Simulation summary

NbZrC2 (P4/mmm) was studied in PET-OMat-S (machine-learned potential), where its formation enthalpy equals -0.73 eV/atom.
wolframite-type TaScO4 was studied in LDA, where its formation enthalpy equals -3.58 eV/atom.
Li2ClBr (Pmc2_1) was studied in PET-OMat-S (machine-learned potential), where its formation enthalpy equals -1.83 eV/atom.
Within MACE-MPA-0 (machine-learned potential), AlInGa2Sb4 (P3m1) (2 + 2 superlattice) is found to have a formation enthalpy of -0.15 eV/atom.
TiZrSi2 (P2_1/m) was studied in GGA-PBEsol, where its formation enthalpy equals -0.91 eV/atom.
Ni2GeSi (Pmc2_1) was studied in WC, where its formation enthalpy equals -0.42 eV/atom.
Within MACE-MPA-0 (machine-learned potential), NbTaLiNaO6 (R3) (1/1 superlattice) is found to have a formation enthalpy of -2.71 eV/atom.
alpha-MnSO4 was studied in GGA-PBE, where its formation enthalpy equals -1.43 eV/atom. When it is measured, the formation enthalpy is -1066.1 kJ/mol (orthorhombic, 298 K).
Within GGA-PBEsol, BiLaK (Imm2) is found to have a formation enthalpy of -0.40 eV/atom.
Within PET-MAD-S 1.6 (machine-learned potential), SnPbSSe (P3m1) (4 + 4 superlattice) is found to have a formation enthalpy of -0.50 eV/atom.
Within WC, InAgAuCu (P4/mmm) (1/1 superlattice) is found to have a formation enthalpy of -0.04 eV/atom.
PdAuLiO2 (Imm2) was studied in SevenNet-0 (machine-learned potential), where its formation enthalpy equals -0.63 eV/atom.
Within LDA, a sheet of SnSb2Te4 (remark: doubtful: it includes the strain energy of another functional's geometry) is found to have a formation enthalpy of -0.06 eV/atom.
Within PET-OMAD-S (machine-learned potential), Pb2Sn2S2SeTe (Pm) (4/4 superlattice) is found to have a formation enthalpy of -0.42 eV/atom.
SrBaO4 (P4/mmm) (1/1 superlattice) was studied in r²SCAN, where its formation enthalpy equals -2.06 eV/atom.
AlFe2W (Fm-3m) was studied in GGA-PBEsol, where its formation enthalpy equals -0.23 eV/atom.
Au3Ag3Li2 (P-3m1) (2/2 superlattice) was studied in GGA-PBEsol, where its formation enthalpy equals -0.26 eV/atom.
NiPdGeSi (Pmm2) was studied in GGA-PBEsol, where its formation enthalpy equals -0.41 eV/atom.
Within GGA-PBEsol, Mg3P2 (P-3m1) is found to have a formation enthalpy of -0.65 eV/atom. In the lab, Mg3P2 (Ia-3) shows a formation enthalpy of -464.42 kJ/mol (298 K).
Ti4Ag2LiCu (P4mm) (2 + 2 superlattice) was studied in GGA-PBE, where its formation enthalpy equals -0.05 eV/atom.
A nanosheet of GeSb2Se4 was studied in MS2 (remark: doubtful: it includes the strain energy of another functional's geometry), where its formation enthalpy equals -0.18 eV/atom.
A nanosheet of BiSbS3 was studied in revPBE+D3(BJ) (remark: doubtful: it includes the strain energy of another functional's geometry), where its formation enthalpy equals -0.38 eV/atom.
Within vdW-DF-C09, SnAg4Li2Ge (P4/nmm) (2/2 superlattice) (remark: doubtful: it includes the strain energy of another functional's geometry) is found to have a formation enthalpy of -0.19 eV/atom.
Within PET-OMat-S (machine-learned potential), Co2Fe (P-6m2) is found to have a formation enthalpy of 0.05 eV/atom.
PdPtGeSi (Pm) (2 + 2 superlattice) was studied in GGA-PBE, where its formation enthalpy equals -0.52 eV/atom.
Si6GeCSn4 (P-4m2) (1/1 superlattice) was studied in PET-OMAD-S (machine-learned potential), where its formation enthalpy equals 0.34 eV/atom.
Zn4ThLa (Pmmm) (1/1 superlattice) was studied in LDA (remark: doubtful: it includes the strain energy of another functional's geometry), where its formation enthalpy equals -0.27 eV/atom.
TiVSiGe (Pmmm) (2 + 2 superlattice) was studied in GGA-PBEsol, where its formation enthalpy equals -0.42 eV/atom.
Within GGA-PBEsol, Ta2CuLiO6 (R32) (1/1 superlattice) is found to have a formation enthalpy of -2.40 eV/atom.
Within LDA, AlIn2As2Sb (Imm2) (remark: doubtful: it includes the strain energy of another functional's geometry) is found to have a formation enthalpy of -0.20 eV/atom.
Nb2CaBaO6 (Amm2) was studied in LAK (remark: doubtful: it includes the strain energy of another functional's geometry), where its formation enthalpy equals -3.10 eV/atom.
Within GGA-PBEsol, Sn2Si3Ge3 (P2_1) (2/2 superlattice) is found to have a formation enthalpy of 0.08 eV/atom.